First-principles data

sodium cadmium tin sulfide (Na2CdSnS4) [Pmn2_1] / r2SCAN / energy cost of the most favourable interchange of two atoms of different species 0.44 eV
1T-HfTe2 / r2SCAN+D4 / interlayer sliding barrier 2.29 meV Å⁻² / interlayer slip barrier (harder-to-shear interface if there are two) 2.29 meV Å⁻²